First-principles data

r²SCAN predicts that GdPtAs (space group No. 194) has an elastic constant (C11) of 225 GPa, an elastic constant (C12) of 139 GPa, an elastic constant (C13) of 66.9 GPa, an elastic constant (C33) of 140 GPa and an elastic constant (C44) of 47.2 GPa.